{"compound": "Hf3BN2", "space_group": "Immm", "system": "dilute Ru solute", "method": "DFT-r2SCAN", "heat of solution of ruthenium on the hafnium sublattice [eV]": 3.32, "solution energy of Ru on the Hf site at saturation [eV]": 4.71, "change in supercell volume on replacing one hafnium atom with ruthenium [Å^3]": -3.4}